DFT results

monoclinic platinum palladium selenide (PtPdSe4) (C2/m) by r²SCAN+D3(BJ) -> average DOS within approximately ±0.4 eV of the Fermi level 0.195 states/eV per atom